r²SCAN+rVV10 predicts that wurtzite AlN with Zn on 8.33% of the cation sites and Hf on 8.33% of the cation sites ((0001) film at +3% biaxial strain, one quasi-random Al40Zn4Hf4N48 cell, uniform polarization reversal through the layered hexagonal structure) (remark: not checked against measurements) has a switching barrier Eb of 170.0 meV per formula unit, an energy of the polarization-reversed state with respect to the starting state, for a fixed dopant arrangement of -1.4 meV per formula unit and a Psp (half the switching charge along c) of 109.9 μC cm⁻².
PBEsol gives ferroelectric Pca21-phase Hf₀.₅Zr₀.₅O₂ with uncompensated V_O (3.12% of O sites) ((001)-oriented film at -2% biaxial strain, single Hf₁₆Zr₁₆O₆₂ special quasirandom structure, lowest unconstrained polarization-switching path found for 32 formula units) (remark: not checked against measurements; a path that begins at a vacancy wasn't tried) a switching barrier Eb of 30.7 meV per formula unit.
LDA gives wurtzite GaN with Lu on 33.3% of the cation sites ((0001) film at +1% biaxial strain, one quasi-random Ga32Lu16N48 cell, lowest unconstrained path found for polarization reversal in 48 formula units) (remark: not checked against measurements) a switching barrier Eb of 71.8 meV per formula unit.
LDA predicts that wurtzite AlN co-doped with Zn (16.7% of cation sites) and Hf (16.7% of cation sites) ((0001)-oriented film at +2% biaxial strain, single Al₃₂Zn₈Hf₈N₄₈ special quasirandom structure, lowest unconstrained polarization-switching path found for 48 formula units) (remark: not checked against measurements) has a switching barrier Eb of 64.3 meV per formula unit.
r²SCAN+rVV10 gives polar o-HfO₂ with 6.25% of the cations replaced by Sc and 1.56% of the O sites left vacant as compensation (+1% biaxially strained (111) film, disorder represented by a single Hf₃₀Sc₂O₆₃ SQS, concerted polarization flip via Pbcm as the oxygens pass between cations from one side of their plane to the other) (remark: not checked against measurements) a switching barrier Eb of 172.7 meV per formula unit, an energy of the polarization-reversed state with respect to the starting state, for a fixed dopant arrangement of -1.1 meV per formula unit, a Psp (half the switching charge along c) of 68.7 μC cm⁻² and an out-of-plane Ps of 39.5 μC cm⁻².
LDA predicts that polar o-ZrO₂ with 6.25% of the cations replaced by Ga and 1.56% of the O sites left vacant as compensation (0% biaxially strained (001) film, disorder represented by a single Zr₃₀Ga₂O₆₃ SQS, concerted polarization flip via Pbcm as the oxygens pass between cations from one side of their plane to the other) (remark: not checked against measurements) has a switching barrier Eb of 125.3 meV per formula unit, an energy of the polarization-reversed state with respect to the starting state, for a fixed dopant arrangement of 9.8 meV per formula unit and a Psp (half the switching charge along c) of 71.2 μC cm⁻².
r2SCAN predicts that Sc/P co-substituted Pca2₁ HfO₂ (Sc on 6.25% of cation sites, P on 6.25% of cation sites) (zero stress, single Hf₂₈Sc₂P₂O₆₄ SQS, homogeneous polarization switching via Pbcm, O ions crossing the cation planes) (remark: not checked against measurements) has a switching barrier Eb of 185.4 meV per formula unit, an energy of the polarization-reversed state with respect to the starting state, for a fixed dopant arrangement of -9.6 meV per formula unit and a Psp (half the switching charge along c) of 83.0 μC cm⁻².
LDA gives wurtzite AlN co-doped with B (12.5% of cation sites) and Gd (12.5% of cation sites) (0 GPa, one Al₃₆B₆Gd₆N₄₈ quasirandom supercell, lowest of the unconstrained ferroelectric switching paths found, 48 formula units) (remark: not checked against measurements) a switching barrier Eb of 36.8 meV per formula unit.